DFT results

Within B3LYP-D4/C-PCM with 12 explicit outer waters, [Zn(NH3)(H2O)5]2+ in water (six-coordinate octahedral, total spin 0) is found to have a ⟨r(Zn–NH₃)⟩ of 2.104 Å, an average Zn–OH₂ bond length of 2.173 Å, a count of donated hydrogen bonds to outer-sphere water of 10 and a number of hydrogen bonds accepted from outer-sphere water molecules of 4.